Simulation summary

AgPd₄La [F-43m] was studied in r²SCAN, where its perceptual lightness L* equals 78, its CIELAB a* (+ red, − green) equals -4, its colour coordinate b* equals -4 and its chroma in the CIE L*a*b* colour space equals 5.

Ga₂InCdSr [I-4m2] was studied in r²SCAN, where its perceptual lightness L* equals 82, its CIELAB a* (+ red, − green) equals -4, its colour coordinate b* equals 2 and its chroma in the CIE L*a*b* colour space equals 4.

Within r²SCAN, Zn₃Ni₂Sc₂ [C2/m] is found to have a perceptual lightness L* of 78, a CIELAB a* (+ red, − green) of 4, a colour coordinate b* of 1 and a chroma in the CIE L*a*b* colour space of 4.

Within r²SCAN, Pd₅La₃Si [Imma] is found to have a perceptual lightness L* of 76, a CIELAB a* (+ red, − green) of -1, a colour coordinate b* of 4 and a chroma in the CIE L*a*b* colour space of 5.

Within r²SCAN, Pt2VAl [P4/mmm] is found to have a perceptual lightness L* of 79, a CIELAB a* (+ red, − green) of -2, a colour coordinate b* of -1 and a chroma in the CIE L*a*b* colour space of 2.

Within r²SCAN, Ga₂Y₂GeSi [Amm2] is found to have a perceptual lightness L* of 80, a CIELAB a* (+ red, − green) of 2, a colour coordinate b* of -1 and a chroma in the CIE L*a*b* colour space of 2.

Sc₄CaS₆ [Cmcm] was studied in r²SCAN, where its perceptual lightness L* equals 43, its CIELAB a* (+ red, − green) equals 0.00, its colour coordinate b* equals -18 and its chroma in the CIE L*a*b* colour space equals 18.

Within r²SCAN, Al₃Ni₂V [P4/mmm] is found to have a perceptual lightness L* of 79, a CIELAB a* (+ red, − green) of -1, a colour coordinate b* of 4 and a chroma in the CIE L*a*b* colour space of 4.

Within r2SCAN+rVV10, CuSbAs2 [I-42d] is found to have a perceptual lightness L* of 73, a CIELAB a* (+ red, − green) of 0.00, a colour coordinate b* of -1 and a chroma in the CIE L*a*b* colour space of 1.

Pd₆SrAs₂ [P4/mmm] was studied in r²SCAN, where its perceptual lightness L* equals 79, its CIELAB a* (+ red, − green) equals 1, its colour coordinate b* equals 0.00 and its chroma in the CIE L*a*b* colour space equals 1.

Ba2Pd5B4 [C2/m] was studied in r²SCAN, where its perceptual lightness L* equals 72, its CIELAB a* (+ red, − green) equals 1, its colour coordinate b* equals -3 and its chroma in the CIE L*a*b* colour space equals 3.

Within r²SCAN, Ga [P-1] is found to have a perceptual lightness L* of 94, a CIELAB a* (+ red, − green) of -1, a colour coordinate b* of -1 and a chroma in the CIE L*a*b* colour space of 2.